Simulation summary

Task: estimate the PBEsol+U result for the (010) surface of NbVO5 (space group P21/m) (7.4 Å film).
Answer: ionisation energy 6.73 eV